DFT results

## ordered ScP0.5Sb0.5 (No. 194), with the lattice vectors of Sc2PBi
DFT (PBEsol) results
electronic DOS in a window of about ±0.2 eV centered on the Fermi energy: 0.573 states/eV per atom
VRH shear modulus G: 30.49 GPa
E_Hill: 80.47 GPa
second-order elastic constant C11: 89.78 GPa
second-order elastic constant C12: 57.47 GPa
second-order elastic constant C13: 65.69 GPa

## BC2V6 (No. 148), (0001) plane strained biaxially by +1%, remaining dimensions unchanged
DFT-LDA results
electronic DOS in a window of about ±0.2 eV centered on the Fermi energy: 0.881 states/eV per atom

## rock-salt YTe (No. 225)
DFT (PBEsol) results
electronic DOS in a window of about ±0.2 eV centered on the Fermi energy: 0.566 states/eV per atom
⟨vF⟩: 7.925 10⁵ m/s

## Ti4NbCu3 (No. 123)
PBEsol+SOC results
electronic DOS in a window of about ±0.2 eV centered on the Fermi energy: 1.191 states/eV per atom
largest single-site spin moment (m_max): 0.666 μB
maximum magnitude of the site-projected orbital moment: 0.005 μB

## Zr2NbSi2 (No. 127), uniaxial ε_[110] = -3.6%, ε⊥ = 0
DFT (r2SCAN) results
electronic DOS in a window of about ±0.2 eV centered on the Fermi energy: 0.378 states/eV per atom
E_strained − E_unstrained: 24.70 meV atom⁻¹
axial stress under uniaxial loading (tensile positive): -12.63 GPa

## Ru2Co2Ag (No. 107)
MGGAC results
electronic DOS in a window of about ±0.2 eV centered on the Fermi energy: 0.960 states/eV per atom
spin polarization P close to the Fermi level: -19.67 %
largest single-site spin moment (m_max): 1.797 μB

## LaAu4Zn3 (P4/mmm)
BLYP results
electronic DOS in a window of about ±0.2 eV centered on the Fermi energy: 0.444 states/eV per atom

## ZrMoWN3 (No. 44), with the lattice vectors of ZrMoCrN3
DFT (r2SCAN) results
electronic DOS in a window of about ±0.2 eV centered on the Fermi energy: 0.441 states/eV per atom

## Y4Zn3In (No. 166), +2% (11-20) biaxial strain
DFT (r2SCAN) results
electronic DOS in a window of about ±0.2 eV centered on the Fermi energy: 0.757 states/eV per atom
E_strained − E_unstrained: 7.268 meV atom⁻¹
avg. in-plane stress (+ = tension): 2.437 GPa

## Sc3S4 (No. 65)
DFT-LDA results
electronic DOS in a window of about ±0.2 eV centered on the Fermi energy: 0.241 states/eV per atom
VRH shear modulus G: 60.11 GPa
E_Hill: 147.0 GPa
Poisson's ratio (Hill): 0.223
aggregate compressional wave velocity VP: 7.074 km/s
speed of sound (shear waves, polycrystal): 4.225 km/s

## TaCoPtAl (F-43m)
DFT (r2SCAN) results
electronic DOS in a window of about ±0.2 eV centered on the Fermi energy: 0.654 states/eV per atom
⟨vF⟩: 3.313 10⁵ m/s
spin polarization P close to the Fermi level: -45.07 %
largest single-site spin moment (m_max): 1.656 μB

## Ta2RuPt (No. 65), uniaxially strained by -0.8% along [001]
DFT (PBEsol) results
electronic DOS in a window of about ±0.2 eV centered on the Fermi energy: 0.594 states/eV per atom
E_strained − E_unstrained: 0.732 meV atom⁻¹
axial stress under uniaxial loading (tensile positive): -1.091 GPa